Computed values

* β-Si3N4, Mg–Si defect pair (Mg(Si)–Si(N)), charge 0, spin 1/2, on the N site with 3 Si at a mean 1.73 Å, about Cs symmetry, nucleus: Si with 3 N at 1.87 to 1.99 Å, part of the defect, 4.6 Å from the atom with the most spin: PBEsol on HSE06 geometries spin density integrated over the atom's Voronoi cell 0.001 electrons
* HfZrO4 (Pc), La–W defect pair (La(Hf)–W(Hf)), polar orthorhombic phase, Hf and Zr in alternate (001) planes, charge -2, spin 3/2, about C1 symmetry, nucleus: Zr with 7 O at 2.08 to 2.22 Å, 3.43 Å from the atom with the most spin: r2SCAN on HSE06 geometries spin density integrated over the atom's Voronoi cell 0.012 electrons
* monoclinic HfO2 (P21/c), F on O's site next to La on Hf's site, charge -1, spin 1/2, on the O site with 3 Hf at a mean 2.08 Å, about C1 symmetry, nucleus: Hf with 7 O at 2.05 to 2.23 Å, 3.54 Å from the atom with the most spin: r2SCAN on HSE06 geometries (remark: this charge is never the stable one) spin density integrated over the atom's Voronoi cell 0.013 electrons
* 4H-SiC (P63mc), Ga on Si's site next to vanadium (V, which isn't a vacancy) on Si's site, 4H polytype, charge -1, spin 1/2, on the hexagonal site of Si and the quasi-cubic site of Si, about Cs symmetry, nucleus: V with 4 C at 1.92 to 1.98 Å, part of the defect and with the most spin: HSE06 hybrid DFT spin density integrated over the atom's Voronoi cell 1.021 electrons, integrated s spin density inside the atomic PAW sphere 0.009 electrons, site-projected net spin of p character (PAW sphere) 0.001 electrons, d-orbital spin population in the atom's PAW sphere 0.995 electrons
* zinc-blende GaAs (F-43m), O on As's site next to Sn on Ga's site, charge +1, spin 1/2, about C3v symmetry, nucleus: Sn with 3 As at 2.61 Å and 1 O at 2.97 Å, part of the defect and with the most spin: r2SCAN on HSE06 geometries (remark: this charge is never the stable one) spin density integrated over the atom's Voronoi cell 0.374 electrons
* wurtzite AlN (P63mc), Ta on Al's site, charge +1, spin 1/2, about Cs symmetry, nucleus: Ta with 5 N at 1.96 to 2.78 Å, part of the defect and with the most spin: HSE06 hybrid DFT spin density integrated over the atom's Voronoi cell 0.675 electrons, integrated s spin density inside the atomic PAW sphere 0.107 electrons, d-orbital spin population in the atom's PAW sphere 0.636 electrons
* rutile SnO2 (P42/mnm), In–In defect pair (In(Sn)–In(Sn)), charge 0, spin 1, about Cs symmetry, nucleus: Sn with 6 O at 2.05 to 2.08 Å, 7.4 Å from the atom with the most spin, mean of 2 alike: DD-PBE0 on HSE06 geometries spin density integrated over the atom's Voronoi cell 0.000 electrons
* C (Fd-3m), B on C's site next to S on C's site, charge 0, spin 1/2, about Cs symmetry, nucleus: S with 3 C at 1.70 to 1.76 Å and 1 B at 1.72 Å, part of the defect and with the most spin: HSE06 hybrid DFT spin density integrated over the atom's Voronoi cell 0.345 electrons, integrated s spin density inside the atomic PAW sphere 0.018 electrons, site-projected net spin of p character (PAW sphere) 0.142 electrons, d-orbital spin population in the atom's PAW sphere 0.118 electrons
* diamond cubic Si (Fd-3m), S on Si's site, charge +1, spin 1/2, about Td symmetry, nucleus: Si with 3 Si at 2.34 Å and 1 S at 2.44 Å, with the most spin, mean of 4 alike: DD-PBE0 on HSE06 geometries spin density integrated over the atom's Voronoi cell 0.106 electrons
* GaP, O–Si defect pair (O(P)–Si(Ga)), charge -1, spin 1/2, about C1 symmetry, nucleus: Si with 1 O at 1.60 Å and 3 P at 2.26 to 2.36 Å, part of the defect, 3.74 Å from the atom with the most spin: HSE06 hybrid DFT (remark: this charge is never the stable one) spin density integrated over the atom's Voronoi cell 0.005 electrons, d-orbital spin population in the atom's PAW sphere 0.001 electrons
* monoclinic ZrO2, Cl–Nb defect pair (Cl(O)–Nb(Zr)), charge +1, spin 1/2, on the O site with 3 Zr at a mean 2.09 Å, about C1 symmetry, nucleus: Nb with 6 O at 2.03 to 2.20 Å and 1 Cl at 2.37 Å, part of the defect and with the most spin: HSE06 hybrid DFT spin density integrated over the atom's Voronoi cell 0.740 electrons, integrated s spin density inside the atomic PAW sphere 0.005 electrons, site-projected net spin of p character (PAW sphere) 0.007 electrons, d-orbital spin population in the atom's PAW sphere 0.717 electrons
* α-Al2O3 (R-3c), Si on Al's site next to Zr on Al's site, charge -1, spin 1/2, about C1 symmetry, nucleus: Zr with 6 O at 2.10 to 2.23 Å, part of the defect and with the most spin: DD-PBE0 on HSE06 geometries (remark: this charge is never the stable one) spin density integrated over the atom's Voronoi cell 0.643 electrons
* zinc-blende BN, C–Si defect pair (C(N)–Si(B)), charge +1, spin 1/2, about C3v symmetry, nucleus: Si with 3 N at 1.69 Å and 1 C at 1.74 Å, part of the defect, 1.74 Å from the atom with the most spin: HSE06 hybrid DFT (remark: probably depends on the cell's size) spin density integrated over the atom's Voronoi cell 0.062 electrons, integrated s spin density inside the atomic PAW sphere 0.009 electrons, site-projected net spin of p character (PAW sphere) 0.049 electrons, d-orbital spin population in the atom's PAW sphere 0.016 electrons
* hexagonal La2O3 (P-3m1), F–Si defect pair (F(O)–Si(La)), charge +1, spin 1/2, on the O site with 6 La at a mean 2.73 Å, about C1 symmetry, nucleus: Si with 4 O at 1.65 to 1.68 Å, part of the defect, 3.97 Å from the atom with the most spin: PBEsol on HSE06 geometries (remark: this charge is never the stable one; the cell is far too small for this state) spin density integrated over the atom's Voronoi cell 0.004 electrons
* α-quartz SiO2 (P3221), Ga on Si's site next to Sn on Si's site, charge 0, spin 1/2, about C1 symmetry, nucleus: Sn with 4 O at 1.89 to 2.00 Å, part of the defect, 2.0 Å from the atom with the most spin: PBEsol on HSE06 geometries spin density integrated over the atom's Voronoi cell -0.006 electrons